First-principles data

methylated a-SiO2 slab modeling SiOCH, bearing 2.8 Si-CH3 groups and 1.4 OH groups per nm², reaction O-H* + AlCl3 → O-AlCl2* + HCl, 1.45 nm² supercell
functional: ωB97M-V//r2SCAN+rVV10 with a CCSD(T) cluster correction
remark: not checked against measurements; one patch of a glass that a learned potential made; the slab may have a lower form
ΔE, separated reactants → adsorbed products: -0.77 eV
ΔE_r for non-interacting reactants going to non-interacting products: -0.35 eV
energy of desorption of the volatile product: 0.42 eV

a-InGaZnO4 obtained at a quenching rate of 270 K ps⁻¹, O atom (bonded to 2 In and 1 Ga; 3.07 Å from the defect) at an O vacancy holding two H (charge 0; as two H on metals; the missing O was bonded to 2 In and 1 Ga; nearest metals Ga at 1.8 Å, In at 2.3 Å, Zn at 2.8 Å, In at 2.9 Å and Zn at 3.5 Å)
functional: DFT-r2SCAN
remark: such values missed their lab check; a learned potential made the glass; includes a lasting rearrangement of the glass
¹⁷O quadrupole coupling constant (C_Q): 5.72 MHz
η (EFG): 0.24

transition state in the aqueous cleavage of the Hf-O bond of Hf(OH)3-OTi(OH)3 (a cluster model of doped or mixed HfO2) by OH⁻, 3 further explicit waters, etchant at 1 mol/L, hydrolysis; at this point: Hf-O breaks
functional: B3LYP-D4/C-PCM
length of the Hf–O bond to the leaving group: 3.465 Å
magnitude of the imaginary wavenumber: 74 1/cm

layer of adsorbed C5H5 on a Rh(211) slab, surface cell area 1.78 nm²
functional: optB88-vdW//rev-vdW-DF2
remark: not checked against measurements; a forced packing, past saturation
E_f per adsorbate at 5.1 nm⁻² (average, referenced to CH4(g) and H2(g)): 5.11 eV